Calculated properties

Q: What does r2SCAN+rVV10 give for TlLuF6 (P-6m2)?
A: The density is 9.18 g/cc and the E_coh is 4.71 eV per atom.

Q: What does r2SCAN give for USbSe (P4/nmm)?
A: The density is 9.22 g/cc, the energy relative to competing phases is -95 meV per atom, the E_coh is 4.73 eV per atom and the DOS(E_F) is 0.60 per eV per atom.

Q: What does r2SCAN give for ThB4C2 (I4/mmm)?
A: The density is 8.15 g/cc, the E_coh is 6.76 eV per atom and the DOS(E_F) is 0.107 per eV per atom.

Task: estimate the r2SCAN result for Co3AgN (Pm-3m).
Answer: density 8.91 g/cc, energy relative to competing phases 107 meV per atom, E_coh 4.26 eV per atom and DOS(E_F) 0.32 per eV per atom